Within HSE06 + Boltzmann transport with a constant relaxation time, orthorhombic ZrCuSn [Pnma, No. 62] (at the r2SCAN equilibrium geometry, lattice constants ordered b < a < c) (remark: the same calculation in r2SCAN missed its lab check on Hall coefficients for a constant mean free path; so anisotropic that a polycrystal's value can lie far from the mean) is found to have an ordinary low-field Hall coefficient R_H for B ∥ a at 295 K (negative for electrons) of 17.9 ×10⁻¹⁰ m³/C, a low-field ordinary Hall constant at 295 K for a field applied along the b direction (positive if hole-like) of 4.21 ×10⁻¹⁰ m³/C, an ordinary weak-field Hall coefficient at 295 K with the field along the c axis (negative for electron-like carriers) of -0.559 ×10⁻¹⁰ m³/C and an ordinary ⟨R_H⟩ (295 K, B → 0, orientation average) of 7.20 ×10⁻¹⁰ m³/C.

Within PBEsol + Boltzmann transport with a constant mean free path, hexagonal La3MgBi5 [P6_3/mcm, No. 193] (cell and coordinates from the r²SCAN meta-GGA) (remark: the same calculation in r2SCAN missed its lab check; without dispersion, so weakly bound layers or chains may lie too far apart; a component's sign depends on the scattering that is assumed) is found to have an ordinary low-field Hall coefficient R_H for B ∥ a at 295 K (negative for electrons) of -2.85 ×10⁻¹⁰ m³/C, an ordinary weak-field Hall coefficient at 295 K with the field along the c axis (negative for electron-like carriers) of 14.6 ×10⁻¹⁰ m³/C and an ordinary ⟨R_H⟩ (295 K, B → 0, orientation average) of 2.97 ×10⁻¹⁰ m³/C.

Within PBEsol + Boltzmann transport with a constant mean free path, tetragonal ZrGeSb [P4/nmm, No. 129] (cell and coordinates from the r²SCAN meta-GGA) (remark: the same calculation in r2SCAN missed its lab check; a component's sign depends on the scattering that is assumed; so anisotropic that a polycrystal's value can lie far from the mean) is found to have an ordinary low-field Hall coefficient R_H for B ∥ a at 295 K (negative for electrons) of 3.63 ×10⁻¹⁰ m³/C, an ordinary weak-field Hall coefficient at 295 K with the field along the c axis (negative for electron-like carriers) of 3.91 ×10⁻¹⁰ m³/C and an ordinary ⟨R_H⟩ (295 K, B → 0, orientation average) of 3.73 ×10⁻¹⁰ m³/C.

Within LAK + Boltzmann transport with a constant relaxation time, tetragonal Ni3P [I-4, No. 82] (cell and coordinates from the r²SCAN meta-GGA) (remark: the same calculation in r2SCAN missed its lab check on Hall coefficients for a constant mean free path; so anisotropic that a polycrystal's value can lie far from the mean) is found to have an ordinary low-field Hall coefficient R_H for B ∥ a at 295 K (negative for electrons) of -0.394 ×10⁻¹⁰ m³/C, an ordinary weak-field Hall coefficient at 295 K with the field along the c axis (negative for electron-like carriers) of 7.51 ×10⁻¹⁰ m³/C and an ordinary ⟨R_H⟩ (295 K, B → 0, orientation average) of 2.24 ×10⁻¹⁰ m³/C.

Within r2SCAN + Boltzmann transport with a constant mean free path, orthorhombic CaNiIn2 [Cmcm, No. 63] (r2SCAN-optimized geometry with lattice parameters a < c < b) (remark: this method missed its lab check; a component's sign depends on the scattering that is assumed; the bands' parts of the mean Hall coefficient nearly cancel, so unequal scattering could change even its sign) is found to have an ordinary low-field Hall coefficient R_H for B ∥ a at 295 K (negative for electrons) of -0.269 ×10⁻¹⁰ m³/C, a low-field ordinary Hall constant at 295 K for a field applied along the b direction (positive if hole-like) of 3.52 ×10⁻¹⁰ m³/C, an ordinary weak-field Hall coefficient at 295 K with the field along the c axis (negative for electron-like carriers) of -1.60 ×10⁻¹⁰ m³/C and an ordinary ⟨R_H⟩ (295 K, B → 0, orientation average) of 0.552 ×10⁻¹⁰ m³/C.

orthorhombic LiLaGe2 [Pnma, No. 62] (at the r2SCAN equilibrium geometry, lattice constants ordered b < a < c) was studied in LAK + Boltzmann transport with a constant mean free path (remark: the same calculation in r2SCAN missed its lab check; so anisotropic that a polycrystal's value can lie far from the mean), where its ordinary low-field Hall coefficient R_H for B ∥ a at 295 K (negative for electrons) equals -1.81 ×10⁻¹⁰ m³/C, its low-field ordinary Hall constant at 295 K for a field applied along the b direction (positive if hole-like) equals -8.95 ×10⁻¹⁰ m³/C, its ordinary weak-field Hall coefficient at 295 K with the field along the c axis (negative for electron-like carriers) equals 3.98 ×10⁻¹⁰ m³/C and its ordinary ⟨R_H⟩ (295 K, B → 0, orientation average) equals -2.26 ×10⁻¹⁰ m³/C.

Within r2SCAN + Boltzmann transport with a constant relaxation time, Pd2Si [P-62m] (r2SCAN structure) (remark: this method missed its lab check on Hall coefficients for a constant mean free path; the mean Hall coefficient's sign depends on the scattering that is assumed) is found to have an ordinary low-field Hall coefficient R_H for B ∥ a at 295 K (negative for electrons) of 2.38 ×10⁻¹⁰ m³/C, an ordinary weak-field Hall coefficient at 295 K with the field along the c axis (negative for electron-like carriers) of -6.81 ×10⁻¹⁰ m³/C and an ordinary ⟨R_H⟩ (295 K, B → 0, orientation average) of -0.683 ×10⁻¹⁰ m³/C.

Within r2SCAN + Boltzmann transport with electron-phonon scattering, CrB-type CaSi (with b the longest axis and c the shortest) (remark: this method missed its lab check on Hall coefficients for a constant mean free path; so anisotropic that a polycrystal's value can lie far from the mean) is found to have an ordinary low-field Hall coefficient R_H for B ∥ a at 295 K (negative for electrons) of -13.0 ×10⁻¹⁰ m³/C, a low-field ordinary Hall constant at 295 K for a field applied along the b direction (positive if hole-like) of 12.6 ×10⁻¹⁰ m³/C, an ordinary weak-field Hall coefficient at 295 K with the field along the c axis (negative for electron-like carriers) of 0.170 ×10⁻¹⁰ m³/C and an ordinary ⟨R_H⟩ (295 K, B → 0, orientation average) of -0.081 ×10⁻¹⁰ m³/C.